{"formula": "Si(001)-2×1 with all other surface sites capped by H", "case": "band of the Si-Si stretch of SiH3 bonded to Si (mixed with the motion of the slab's own bonds; one mode per cell) at the reacting site after the step Si2H6(g) → SiH3* + SiH3* (at the two atoms of one dimer (bare Si and bare Ge)), cell area 2.4 nm²", "xc": "DFT-PBEsol", "remark": "the product may have lower forms", "ν̃_harm [cm-1]": 450}
{"formula": "amorphous SiO2 with 4.1 OH per nm²", "case": "band of the rock of CH3 bonded to N (the 2nd highest in wavenumber of 6 such; one mode per cell) at the reacting site after the step O-H* + SiMe2(NMe2)2 → O-SiMe(NMe2)2* + CH4, 1.5 nm² cell", "xc": "rev-vdW-DF2", "remark": "such values missed their lab check in r2SCAN+rVV10; one small patch, and a learned potential made the glass; the product may have lower forms", "ν̃_harm [cm-1]": 1227}